Computed values

With r²SCAN+rVV10, we obtain for Ga2CaTe4 in Cccm a quadrupole coupling size (Ga) of 4.67 MHz and a highest NQR line (Ga) of 2.61 MHz.
With r²SCAN+rVV10, we obtain for La3ScSb2 in Immm a quadrupole coupling size (Sb) of 43.8 MHz and a highest NQR line (Sb) of 12.7 MHz.
With r2SCAN, we obtain for Cr2GaBiS6 in P2_1/m a quadrupole coupling size (Ga) of 18.2 MHz and a highest NQR line (Ga) of 10.1 MHz.
Calculations on La5Sb2As2 in Cmce with r²SCAN+rVV10 yield a quadrupole coupling size (As) of 9.79 MHz and a highest NQR line (As) of 4.89 MHz.
Calculations on TiHSeCl in R3m with r²SCAN+rVV10 yield a quadrupole coupling size (Cl) of 4.95 MHz and a highest NQR line (Cl) of 2.48 MHz.
Calculations on AlZn2PtLa in Imm2 with r2SCAN yield a quadrupole coupling size (Al) of 5.48 MHz and a highest NQR line (Al) of 1.49 MHz.
With r2SCAN, we obtain for InRu5Zr2Si2 in P4/mbm a quadrupole coupling size (In) of 101 MHz, a highest NQR line (In) of 16.9 MHz, a field gradient Vzz (Si) of 1.20 ×10²¹ V/m² and a field gradient's asymmetry (Si) of 0.51.
Calculations on Zn2PdCo in P4/mmm with r2SCAN yield a quadrupole coupling size (Pd) of 64.7 MHz, a highest NQR line (Pd) of 19.4 MHz, a field gradient Vzz (Zn) of -1.61 ×10²¹ V/m², a field gradient's asymmetry (Zn) of 0.00, a quadrupole coupling size (Zn) of 4.76 MHz and a highest NQR line (Zn) of 1.43 MHz.
With r2SCAN, we obtain for Al3In4MgBa2 in P-4m2 a quadrupole coupling size (Mg) of 5.70 MHz and a highest NQR line (Mg) of 1.71 MHz.
With r2SCAN, we obtain for In2PdCo in P4/mmm a quadrupole coupling size (Pd) of 8.02 MHz, a highest NQR line (Pd) of 2.41 MHz, a field gradient Vzz (In) of 0.57 ×10²¹ V/m², a field gradient's asymmetry (In) of 0.00, a quadrupole coupling size (In) of 10.6 MHz and a highest NQR line (In) of 1.76 MHz.
Calculations on Bi2Pd4Ca in P4_2/mnm with r2SCAN yield a quadrupole coupling size (Pd) of 41.4 MHz, a highest NQR line (Pd) of 12.4 MHz, a field gradient Vzz (Bi) of 30.3 ×10²¹ V/m², a field gradient's asymmetry (Bi) of 0.65, a quadrupole coupling size (Bi) of 309 MHz and a highest NQR line (Bi) of 49.8 MHz.
With r2SCAN, we obtain for CoNb6As2 in P-62m a quadrupole coupling size (As) of 10.7 MHz and a highest NQR line (As) of 5.34 MHz.
With r2SCAN, we obtain for TiCr2Ag2S6 in P-31m a quadrupole coupling size (S) of 4.46 MHz and a highest NQR line (S) of 2.52 MHz.
With r2SCAN, we obtain for SnNb2Hf in P4/mmm a quadrupole coupling size (Nb) of 48.8 MHz, a highest NQR line (Nb) of 7.76 MHz, a field gradient Vzz (Sn) of 3.10 ×10²¹ V/m² and a field gradient's asymmetry (Sn) of 0.00.
With r2SCAN, we obtain for ordered Sc3GeSe1.5S0.5 in C2/m a quadrupole coupling size (S) of 1.21 MHz and a highest NQR line (S) of 0.630 MHz.
Calculations on In2HfMg in P4/mmm with r2SCAN yield a quadrupole coupling size (Hf) of 1617 MHz, a highest NQR line (Hf) of 346 MHz, a field gradient Vzz (In) of -8.85 ×10²¹ V/m², a field gradient's asymmetry (In) of 0.00, a quadrupole coupling size (In) of 165 MHz and a highest NQR line (In) of 27.5 MHz.